Computed values

clean tungsten (110) surface, reaction Hf(NMe2)4 → Hf(NMe2)3* + NMe2* (Hf(NMe2)4 = tetrakis(dimethylamido)hafnium) at a full inhibitor layer of acetic acid (bound by AcOH → C2H3O2* + ½ H2; 7.4 per nm²), at a gas pressure of 10 Pa, in a 1.48 nm² simulation cell
functional: transition-state theory on r2SCAN+rVV10
remark: not checked against measurements; from a constrained structure, not a true saddle; the inhibitors move aside, over an unknown barrier; with estimated vibrations
log10 of the prefactor of the reaction from the adsorbed state in s⁻¹ (250 °C): 8.2
log10 of the rate constant of the reaction from the adsorbed state in s⁻¹ (250 °C): -51.3

amorphous HfO₂ surface with an OH density of 6.7 nm⁻², reaction O-H* + HfCpCl3 → O-HfCl3* + CpH (HfCpCl3 = trichloro(cyclopentadienyl)hafnium) at a full inhibitor layer of (dimethylamino)trimethylsilane (bound by SiMe3(NMe2) + H* → SiC3H9* + C2H7N; 2.5 per nm²), less one molecule per cell,, at a gas pressure of 10 Pa, in a 1.19 nm² simulation cell
functional: transition-state theory on r2SCAN+rVV10
remark: not checked against measurements; one patch of a glass that a learned potential made; with estimated vibrations
log10 of the prefactor of the reaction from the adsorbed state in s⁻¹ (250 °C): 13.1
log10 of the rate constant of the reaction from the adsorbed state in s⁻¹ (250 °C): 1.3

amorphous TiO₂ surface with an OH density of 4.1 nm⁻², reaction [C6H6N]* + Ru(tmm)(CO)3 → [C6H6N]Ru(tmm)(CO)2* + CO (Ru(tmm)(CO)3 = tricarbonyl(trimethylenemethane)ruthenium) at a full inhibitor layer of aniline (bound by aniline + OH* → C6H6N* + H2O; 2.7 per nm²), at a gas pressure of 10 Pa, in a 1.46 nm² simulation cell
functional: transition-state theory on r2SCAN+rVV10
remark: not checked against measurements; an unconfirmed saddle; one patch of a glass that a learned potential made; with estimated vibrations
log10 of the prefactor of the reaction from the adsorbed state in s⁻¹ (250 °C): 12.5
log10 of the rate constant of the reaction from the adsorbed state in s⁻¹ (250 °C): -6.2

bare Ru(0001), reaction Ru(tmm)(CO)3 → Ru(tmm)(CO)3* (between the inhibitors; Ru(tmm)(CO)3 = tricarbonyl(trimethylenemethane)ruthenium) at a full inhibitor layer of isopropanol (bound by iPrOH → C3H7O* + ½ H2; 3.8 per nm²), 1.57 nm² cell, gas at 10 Pa
functional: transition-state theory on r2SCAN+rVV10
remark: not checked against measurements; from a constrained structure, not a true saddle; the top may be a constrained point on the way into the layer; with estimated vibrations
log10 of the prefactor of the reaction from the adsorbed state in s⁻¹ (250 °C): 12.8
log10 of the rate constant of the reaction from the adsorbed state in s⁻¹ (250 °C): 3.8

SiO₂ (amorphous, dried, strained exposed Si, 1.4 free OH/nm²), reaction AsH3 → AsH2* + H* (opening one of the surface's Si-O bonds), at a gas pressure of 10 Pa, in a 1.45 nm² simulation cell
functional: transition-state theory on r2SCAN+rVV10
remark: this method missed its lab check on sticking probabilities; one patch of a glass that a learned potential made; the slab has a lower form; with estimated vibrations
log10 of the prefactor of the reaction from the adsorbed state in s⁻¹ (250 °C): 11.7
log10 of the rate constant of the reaction from the adsorbed state in s⁻¹ (250 °C): -0.6

amorphous Al2O3 with 7.2 OH per nm², reaction Mo(MeCp)(CO)2(NO) → Mo(MeCp)(CO)(NO)* + CO (Mo(MeCp)(CO)2(NO) = dicarbonyl(methylcyclopentadienyl)(nitrosyl)molybdenum) at a full inhibitor layer of bis(dimethylamino)dimethylsilane (bound by SiMe2(NMe2)2 + H* → SiC4H12N* + C2H7N; 1.8 per nm²), 1.11 nm² cell, gas at 10 Pa
functional: transition-state theory on r2SCAN+rVV10
remark: not checked against measurements; an unconfirmed saddle; one patch of a glass that a learned potential made; the slab has a lower form; with estimated vibrations
log10 of the prefactor of the reaction from the adsorbed state in s⁻¹ (250 °C): 11.3
log10 of the rate constant of the reaction from the adsorbed state in s⁻¹ (250 °C): -7.7

AlN(0001) with 0.75 ML NH₂ + 0.25 ML NH₃ on the surface Al atoms, reaction N-H* + Ru(EtCp)(dmpd) → N-Ru(dmpd)* + EtCpH (Ru(EtCp)(dmpd) = (2,4-dimethylpentadienyl)(ethylcyclopentadienyl)ruthenium), at a gas pressure of 10 Pa, in a 1.00 nm² simulation cell
functional: transition-state theory on r2SCAN+rVV10
remark: this method missed its lab check on sticking probabilities; crowded by its periodic images; the polar slab has an unscreened field; with estimated vibrations
log10 of the prefactor of the reaction from the adsorbed state in s⁻¹ (250 °C): 12.7
log10 of the rate constant of the reaction from the adsorbed state in s⁻¹ (250 °C): -19.7

clean copper (111) surface, reaction [C5H7N2]* + Ru(tmm)(CO)3 → [C5H7N2]Ru(tmm)(CO)2* + CO (Ru(tmm)(CO)3 = tricarbonyl(trimethylenemethane)ruthenium) at a full inhibitor layer of 1,3-dimethylimidazol-2-ylidene (bound by IMe → C5H7N2* + ½ H2; 3.4 per nm²), less one molecule per cell,, at a gas pressure of 10 Pa, in a 1.48 nm² simulation cell
functional: transition-state theory on r2SCAN+rVV10
remark: not checked against measurements; from a constrained structure, not a true saddle; with estimated vibrations
log10 of the prefactor of the reaction from the adsorbed state in s⁻¹ (250 °C): 13.0
log10 of the rate constant of the reaction from the adsorbed state in s⁻¹ (250 °C): -17.3

pristine TiN(100), reaction [C5HF6O2]* + MoO2Cl2 → Cl* + [C5HF6O2]MoO2Cl* at a full inhibitor layer of hexafluoroacetylacetone (enol) (bound by Hhfac → C5HO2F6* + ½ H2; 2.8 per nm²), at a gas pressure of 10 Pa, in a 1.78 nm² simulation cell
functional: transition-state theory on r2SCAN+rVV10
remark: not checked against measurements; its electronic state is in doubt; with estimated vibrations
log10 of the prefactor of the reaction from the adsorbed state in s⁻¹ (400 °C): 10.5
log10 of the rate constant of the reaction from the adsorbed state in s⁻¹ (400 °C): -3.3

β-Si3N4(0001) with 6.0 OH and 6.0 NH per nm², reaction O-H* + Ru(cymene)(chd) → O-Ru(chd)(cymene·H)* (Ru(cymene)(chd) = (1,3-cyclohexadiene)(p-cymene)ruthenium), 1.50 nm² cell, gas at 10 Pa
functional: transition-state theory on r2SCAN+rVV10
remark: this method missed its lab check on sticking probabilities; a lower path may exist; the saddle may be that of another motion; the slab has a lower form; with estimated vibrations
log10 of the prefactor of the reaction from the adsorbed state in s⁻¹ (250 °C): 13.1
log10 of the rate constant of the reaction from the adsorbed state in s⁻¹ (250 °C): -2.7

amorphous WO3 with 4.1 OH per nm² (a model of tungsten's native oxide), reaction Ru(EtCp)2 → C14H17Ru* + H* (by C-H scission; Ru(EtCp)2 = bis(ethylcyclopentadienyl)ruthenium), 1.46 nm² cell, gas at 10 Pa
functional: transition-state theory on r2SCAN+rVV10
remark: this method missed its lab check on sticking probabilities; a higher saddle may lie on the way; an unconfirmed saddle; an upper limit; one patch of a glass that a learned potential made; with estimated vibrations
log10 of the prefactor of the reaction from the adsorbed state in s⁻¹ (250 °C): 12.8
log10 of the rate constant of the reaction from the adsorbed state in s⁻¹ (250 °C): -2.9

Si(110), with one H on each top Si atom, reaction Si-H* + SiH3Cl → Si-SiH2Cl* + H2, 1.25 nm² cell, gas at 10 Pa
functional: transition-state theory on r2SCAN+rVV10
remark: this method missed its lab check on sticking probabilities; with estimated vibrations
log10 of the prefactor of the reaction from the adsorbed state in s⁻¹ (250 °C): 11.7
log10 of the rate constant of the reaction from the adsorbed state in s⁻¹ (250 °C): -8.4